DFT results

* Ge2SnPbC2 (Pmm2), 2 + 2 superlattice: PBEsol (remark: doubtful: the cells may differ in a second way, such as a distortion that only some of them made, so their differences needn't come from the stated change) density of states N(E) averaged over approximately EF ± 0.4 eV 0.306 states/eV per atom
* PdPtHf6 (Pm-3): HSE06 density of states N(E) averaged over approximately EF ± 0.4 eV 0.808 states/eV per atom